Simulation summary

| formula | space group | system | experiment | method | remark | result |
|---|---|---|---|---|---|---|
| NiBr2 | - | sheet | - | MACE-MPA-0 (machine-learned potential) | - | mean 2D Young's modulus 41.07 N/m |
| Mg<sub>3</sub>Zn<sub>2</sub>CdO<sub>6</sub> | Pm, No. 6 | uniaxial [010] strain of -1.6% | - | GGA-PBEsol | - | calculated smallest valence-to-conduction band gap at the same k-point 1.088 eV |
| 1T-hafnium diselenide | - | under biaxial strain of +3% in the (0001) plane, other dimensions fixed | - | DFT-LDA | without LO-TO splitting | highest-frequency Γ mode without LO–TO splitting 205 cm^-1 |
| Ba<sub>2</sub>CdGe<sub>2</sub>O<sub>7</sub> | P-42<sub>1</sub>m, No. 113 | - | - | r²SCAN | - | reciprocal of the direction-averaged inverse hole effective mass 2.882 m₀ |
| ilmenite-type lithium niobate | - | (0001) biaxial strain, ε = +1.2% | unstrained LiNbO3 (R3c): smallest direct gap 4.0 eV (single crystal, 298 K, direct transition) | GGA-PBE | - | calculated smallest valence-to-conduction band gap at the same k-point 3.707 eV |
| Sn<sub>2</sub>HfZrO<sub>6</sub> | P4/mmm, No. 123 | - | - | GGA-PBEsol | doubtful | average electron effective mass 0.24 m₀ |
| As2Se3 | C2/m | -2% biaxial strain in the (100) plane | - | PBE+D3(BJ) | - | frequency of the lowest Γ-point optical mode (negative values denote imaginary frequencies) 57.02 cm^-1 |
| Ni<sub>3</sub>Si<sub>5</sub>As | P3m1, No. 156 | - | - | r²SCAN | - | N(E) within ~0.2 eV of E<sub>F</sub> 0.237 states/eV per atom |
| gallium antimonide | - | (111) biaxial strain, ε = -1.5% | - | GGA-PBE | - | E<sub>strained</sub> − E<sub>unstrained</sub> 4.792 meV per atom; mean in-plane stress σ<sub>∥</sub> (positive = tensile) -1.667 GPa |
| Ge4SSeTe2 | Pm, monoclinic | - | - | rev-vdW-DF2 | - | E<sub>f</sub> -0.17 eV/atom |
| Tl<sub>2</sub>Co<sub>2</sub>Si<sub>2</sub>O<sub>7</sub> | Ama2, No. 40 | - | - | PBE+U | - | magnetic moment 0.00 μB/atom |
| TaWS<sub>4</sub> | - | freestanding sheet | - | RPBE | - | N(E) within ~0.2 eV of E<sub>F</sub> 0.402 states/eV per atom |